{"compound": "orthorhombic LaRhGa4", "space_group": "No. 51", "method": "r2SCAN+rVV10", "E_f [eV atom⁻¹]": -0.68}
{"compound": "Pr3SnN", "space_group": "Pm-3m", "method": "r2SCAN, for the best-conducting or the mean polarisation", "remark": "above a zero of ε1 at 0.77 eV that is too damped to count", "lowest plasmon excitation energy (polarization-averaged or polarized along the best-conducting direction) [eV]": 6.40}
{"compound": "La4CoSn", "space_group": "F-43m", "method": "r²SCAN", "E_f [eV atom⁻¹]": -0.28}
{"compound": "orthorhombic Mg2AlSbN4", "space_group": "No. 31", "method": "HSE", "theoretical direct band gap [eV]": 3.10}